When A15 Ta3Sn (biaxially strained by -1% in the (110) plane) is calculated with r2SCAN, the crystallographic density Dx is 14.87 g/cm3, the mean nearest-neighbour distance is 2.711 Å, the shortest Sn–neighbor distance in the first coordination shell is 2.943 Å, the longest Sn–neighbour distance in the first coordination sphere is 2.966 Å and the ε⊥ (normal to the (110) plane) is 1.340 %.
When TaRh2 [Cmcm] is calculated with r2SCAN, the crystallographic density Dx is 14.23 g/cm3, the mean nearest-neighbour distance is 2.674 Å, the unit-cell parameter a is 3.807 Å, the cell length b is 12.05 Å, the length of lattice vector c is 3.936 Å and the smallest separation between any rhodium atom and another atom is 2.637 Å.
When CdTiN2 [I-42d] is calculated with PBEsol, the crystallographic density Dx is 5.720 g/cm3, the mean nearest-neighbour distance is 2.001 Å, the unit-cell parameter a is 4.877 Å, the length of lattice vector c is 9.191 Å and the mean bond length between the Cd site and its 4 nearest neighbours is 2.252 Å.
We ran PBEsol on AgF2H [R-3m] (under an applied pressure of 8 GPa) and found that its crystallographic density Dx is 5.959 g/cm3, its mean nearest-neighbour distance is 1.443 Å, its shortest F–neighbor distance in the first coordination shell is 1.130 Å, its longest F–neighbour distance in the first coordination sphere is 1.130 Å and its relative volume change is -25.96 %.
We ran HSE06 on CaAgAsS4 [I-4] (I-4 order with 78% unlike pairs) and found that its crystallographic density Dx is 3.069 g/cm3, its mean nearest-neighbour distance is 2.307 Å, its unit-cell parameter a is 6.646 Å and its length of lattice vector c is 25.80 Å.
We ran PBEsol on Co2Ni [P-3m1] and found that its crystallographic density Dx is 9.420 g/cm3, its mean nearest-neighbour distance is 2.427 Å, its unit-cell parameter a is 2.447 Å, its length of lattice vector c is 6.002 Å and its mean bond length between the Ni site and its 12 nearest neighbours is 2.456 Å.
When La2ErAg [I4/mmm] is calculated with PBEsol, the crystallographic density Dx is 7.882 g/cm3, the mean nearest-neighbour distance is 3.236 Å, the unit-cell parameter a is 5.228 Å, the length of lattice vector c is 17.05 Å and the mean bond length between the Er site and its 4 nearest neighbours is 3.094 Å.
We ran r2SCAN on Mo3Cr2 [P4/mmm] and found that its crystallographic density Dx is 9.309 g/cm3, its mean nearest-neighbour distance is 2.620 Å, its unit-cell parameter a is 3.036 Å, its length of lattice vector c is 15.17 Å and its average distance from the Mo site to its first coordination shell is 2.754 Å.
We ran PBEsol on Cd3MnS3Se [Amm2] and found that its crystallographic density Dx is 4.791 g/cm3, its mean nearest-neighbour distance is 2.480 Å, its unit-cell parameter a is 4.120 Å, its cell length b is 8.223 Å, its length of lattice vector c is 11.61 Å and its mean bond length between the Mn site and its 4 nearest neighbours is 2.426 Å.
When Zr4RhGa [P4/mcc] is calculated with r2SCAN, the crystallographic density Dx is 7.380 g/cm3, the mean nearest-neighbour distance is 2.788 Å, the unit-cell parameter a is 6.639 Å, the length of lattice vector c is 5.488 Å and the mean bond length between the Rh site and its 10 nearest neighbours is 2.797 Å.
When Ru3Zn2Sn [P-3m1] is calculated with PBEsol, the crystallographic density Dx is 10.72 g/cm3, the mean nearest-neighbour distance is 2.593 Å, the unit-cell parameter a is 4.312 Å, the length of lattice vector c is 5.317 Å and the average distance from the Ru site to its first coordination shell is 2.789 Å.
We ran r2SCAN on Mn3CoSn4 [P4/mmm] and found that its crystallographic density Dx is 7.835 g/cm3, its mean nearest-neighbour distance is 2.884 Å, its unit-cell parameter a is 3.091 Å, its length of lattice vector c is 15.49 Å and its average distance from the Sn site to its first coordination shell is 2.990 Å.
We ran HSE06 on zincblende ZnS and found that its crystallographic density Dx is 4.053 g/cm3, its mean nearest-neighbour distance is 2.349 Å, its unit-cell parameter a is 5.425 Å and its smallest separation between any zinc atom and another atom is 2.349 Å. When ZnS (F-43m) is measured, the density is 4.09 g/cm³ (β, 300 K) and a = 5.42 Å (β).
We ran r2SCAN on InAu3O6 [P-1] and found that its crystallographic density Dx is 9.696 g/cm3, its unit-cell parameter a is 4.257 Å, its cell length b is 5.876 Å, its length of lattice vector c is 5.877 Å and its mean bond length between the In site and its 6 nearest neighbours is 2.191 Å.
When Zn4Pd6SnPb [C2/m] is calculated with r2SCAN, the crystallographic density Dx is 10.81 g/cm3, the mean nearest-neighbour distance is 2.619 Å, the unit-cell parameter a is 13.51 Å, the cell length b is 4.403 Å, the length of lattice vector c is 7.660 Å and the β (conventional cell) is 124.3 degrees.
When Mg4Sn3S7 [Imm2] is calculated with r2SCAN, the crystallographic density Dx is 3.831 g/cm3, the mean nearest-neighbour distance is 2.632 Å, the unit-cell parameter a is 3.804 Å, the cell length b is 5.548 Å, the length of lattice vector c is 27.84 Å and the mean bond length between the Mg site and its 6 nearest neighbours is 2.677 Å.